First-principles data

Formula	Symmetry	System	Theory	Mean linear thermal expansion from 300 to 800 K [10⁻⁶/K]
InVO4	Cmcm, orthorhombic	temperature: 800	PET-MAD corrected by r²SCAN, by classical dynamics	7.9
AlV2BO8	I-4, tetragonal	temperature: 800	PET-MAD corrected by r²SCAN, by classical dynamics	1.1
BeV2O6	P4_32_12, tetragonal	-	PET-MAD corrected by r²SCAN, by classical dynamics	18.8
HoVO4	I41/amd	-	PET-OMat corrected by r²SCAN	6.3
MgBe3V8O24	P1, triclinic	temperature: 800	PET-MAD corrected by r²SCAN, by classical dynamics	-5.2